hydroxylated (101) face of α-cristobalite SiO2 with 4.9 OH nm⁻² present as single silanols, band of the bend of OH bonded to La and Si (mixed with the bend of OH bonded to Si; Si-O stretch of OH bonded to Si; one mode per cell) at the reacting site before the step La-O-H* + HfCl4 → La-O-HfCl3* + HCl (earlier: LaCp3 binds at O-H and loses Cp as CpH, then H2O replaces the grafted group's Cp with OH, releasing CpH (twice)), 1.6 nm² cell
functional: DFT (PBEsol)
remark: not checked against measurements; other bonds also changed, which the equation doesn't show; rough, from few k-points
I_IR per cell (in-plane, x + y): 25 km/mol

otherwise H-covered Si(001)-2×1, band of the umbrella of GeH3 bonded to Ge (one mode per cell) at the reacting site after the step GeH4(g) → GeH3* + H* (at the two atoms of one dimer (bare Ge and bare Ge)), 2.4 nm² cell
functional: r²SCAN+rVV10
remark: not checked against measurements; the product may have lower forms
infrared intensity I_⊥ (per cell, field perpendicular to the surface plane): 110 km/mol

amorphous Si3N4 with surface NH2 (4.3 nm⁻²) and NH (4.3 nm⁻²), band of the rock of NH2 bonded to Si (mixed with the wag of NH2 bonded to Hf and Si; the higher in wavenumber of 2 such; one mode per cell) at the reacting site after the step N-H* + HfCl4 → N-HfCl3* + HCl, 1.2 nm² cell
functional: DFT (PBEsol)
remark: not checked against measurements; one small patch, and a learned potential made the glass; the product may have lower forms; rough, from few k-points
I_IR per cell (in-plane, x + y): 55 km/mol